According to r2SCAN meta-GGA, the Σ53 (950)[001] symmetric tilt grain boundary in bcc Mo (remark: not checked against measurements) has a W_sep of 4.43 J m-2.
At the HSE06 on r2SCAN geometries level, a Zn atom (bonded to 4 O; 3.82 Å from the defect) at interstitial H (charge +1; as a hydroxyl; nearest metals Ga at 2.3 Å, In at 2.8 Å, In at 2.9 Å, In at 3.2 Å and In at 3.3 Å) in low-density a-InGaZnO4 (ρ = 5.53 g/cm³) (remark: such values missed their lab check; a learned potential made the glass; the sign means little, as η is near 1) shows a C_Q(⁶⁷Zn) of -44.8 MHz.
According to r2SCAN+rVV10, the etch step (*Si)SiCl3 + HCl(g) → *SiH + SiCl4(g) (HCl breaking the last Si-Si back bond; once the site has reacted with 2 Cl2; Ge in place of one of the site's Si neighbours) on Si(100)-(2×1), with one Cl on each dimer atom (1.18 nm² cell) (remark: not checked against measurements; includes the strain of a crowded layer) has an E_ads before reaction (negative = bound) of -0.22 eV.
At the r2SCAN meta-GGA level, the B_Si–P_Si pair in α-quartz silicon(IV) oxide (charge +1, C1 symmetry, atom: the defect's B, with 4 O as neighbours) shows an ω_E (stiffest axis, all other atoms clamped) of 722 cm⁻¹, a middle principal Einstein frequency of the atom with the rest of the lattice held fixed of 701 cm⁻¹ and an Einstein wavenumber along the softest principal axis (all other atoms fixed) of 667 cm⁻¹.
According to DD-r2SCAN, Te on O's site in monoclinic HfO2 (P21/c) (on the O site with 4 Hf neighbours at a mean 2.20 Å, net spin 0 μB at charge +4 and 1 μB at charge +3) (remark: it has rearranged away from the named sites; one charge is never the lowest (negative U); an unsure charge correction; such barriers missed their lab check, and real ones can be far lower) has a Marcus electron-capture barrier, q = +4 of 0.46 eV.
According to r2SCAN+rVV10, the reaction [C4H7O]* + Hf(MeCp)2Me(OMe) → Me* + [C4H7O]Hf(MeCp)2(OMe)* (Hf(MeCp)2Me(OMe) = methoxo(methyl)bis(methylcyclopentadienyl)hafnium) at a full inhibitor layer of butanal (bound by butanal → C4H7O* + ½ H2; 3.8 per nm²) on clean (0001) surface of ruthenium (1.57 nm² supercell) (remark: not checked against measurements; an unconfirmed saddle) has an energy of the transition state with respect to the separated reactants of 0.72 eV and an E_a from the adsorbed state of 1.56 eV.
At the HSE06 on r2SCAN+rVV10 geometries level, polar orthorhombic (Pca21) ZrO2 with La on 3.12% of the cation sites and Ta on 3.12% of the cation sites (cell and ions relaxed to zero stress, single Zr30LaTaO64 SQS cell) (remark: not checked against measurements) shows a calculated E_g (counting any defect levels) of 5.23 eV.
At the r2SCAN+rVV10//rev-vdW-DF2 level, the surface reaction Rh(cyclo[C(CHCH3)CHCHCHCH])(chd)(ads) → Rh(chd)(ads) + cyclo[C(CHCH3)CHCHCHCH](ads) on Rh(111) (chd: 1,3-cyclohexadiene) (remark: the same calculation in rev-vdW-DF2 missed its lab check; the barrier may be far too high, as the path may not begin at the reactant's lowest pose; the saddle is mainly another motion than the bond's breaking; the slab's lower magnetic state isn't used) shows an activation energy (E_a) relative to the adsorbed reactant state of 0.64 eV.
At the r2SCAN+rVV10//rev-vdW-DF2 level, the SiBr* + H* → HBr* + Si* step on the Si-terminated (112) facet of tetragonal WSi2 (remark: the same calculation in rev-vdW-DF2 missed its lab check) shows an activation energy E_a (reference: reactants adsorbed separately) of 1.68 eV.
According to RPBE, interstitial F at the (101) twin boundary in MnP-type NiSi (0.99 solute atoms per nm²) (remark: not checked against measurements; a lower structure may exist) has a segregation energy from the same sort of site in bulk NiSi (negative if bound) at the most stable site of -1.81 eV.